r2SCAN+rVV10 predicts that a shorted capacitor of tetragonal (P4mm) PbTiO3 (001) between VN(001) electrodes (17 cation planes thick, ending in TiO2, rock-salt VN strained to fit the film, abrupt single-domain model, at the interface that the polarization points away from) (remark: not checked against measurements; the electrode is strained by up to 5.3%) has an areal density of O(film)–V(electrode) contacts of 13.3 per nm², a closest O(film)···V(electrode) contact of 2.04 Å, an average O(film)–V(electrode) bond length of 2.04 Å, an areal density of Ti(film)–N(electrode) contacts of 6.6 per nm², a shortest distance from a film titanium atom to an electrode nitrogen atom of 2.27 Å and an average Ti(film)–N(electrode) bond length of 2.27 Å.

r2SCAN+rVV10 gives a polar tetragonal (P4mm) KNbO₃(001) slab between the (001) faces of two short-circuited vanadium electrodes (17 cation planes thick, ending in NbO2, bcc V strained to fit the film, abrupt single-domain model, at the interface that the polarization points away from) (remark: not checked against measurements; the electrode is strained by up to 5.8%) an areal density of O(film)–V(electrode) contacts of 12.7 per nm², a closest O(film)···V(electrode) contact of 1.97 Å, an average O(film)–V(electrode) bond length of 1.97 Å, an areal density of Nb(film)–V(electrode) contacts of 31.7 per nm², a closest Nb(film)···V(electrode) contact of 2.88 Å and an average Nb(film)–V(electrode) bond length of 3.02 Å.

r2SCAN+rVV10 predicts that a shorted capacitor of polar (Pca21) ZrO2 (111) between V-ended VN(111) electrodes (6 cation planes thick, rock-salt VN strained to fit the film, abrupt single-domain model, polarization counted from cubic fluorite, at the interface that the polarization points away from) (remark: not checked against measurements; the electrode is strained by up to 6.5%; an electrode reconstructed; the film became distorted at an interface) has an areal density of O(film)–V(electrode) contacts of 24.1 per nm², a closest O(film)···V(electrode) contact of 2.03 Å, an average O(film)–V(electrode) bond length of 2.16 Å, an areal density of Zr(film)–V(electrode) contacts of 35.0 per nm², a closest Zr(film)···V(electrode) contact of 2.73 Å and an average Zr(film)–V(electrode) bond length of 3.27 Å.